With DFT (PBEsol), we obtain for Ru at the Σ9 symmetric tilt grain boundary with [1-10] tilt axis and (221) habit plane in fcc Ir (0.89 nm² per solute atom) (remark: the same calculation in r2SCAN missed its lab check) a segregation energy at the most stable site, relative to a substitutional site in bulk Ir (negative = favorable segregation) of -0.05 eV.

Calculations on Cu at the coincidence interface of Ir(111) with O-terminated α-quartz SiO2(0001) (one solute atom per 0.83 nm², matched at 13:4 surface cells, rotated by 13.9°, SiO2 strained by -0.4% and -0.4%) with RPBE (remark: not checked against measurements; an idealized interface, with no sites tried inside the SiO2; the partner has distorted; may depend strongly on the coverage) yield a segregation energy at the most stable site, relative to a substitutional site in bulk Ir (negative = favorable segregation) of -0.63 eV.

With RPBE+D4, we obtain for the Ir(111)/double-layer graphene coincidence interface containing Co (area per solute 0.83 nm², commensurate at 13:16 surface cells, twist angle of 13.9°, in-plane strains of -0.5% and -0.5% in the graphene) (remark: not checked against measurements; an idealized interface, with no sites tried inside the graphene) a segregation energy at the most stable site, relative to a substitutional site in bulk Ir (negative = favorable segregation) of -0.23 eV.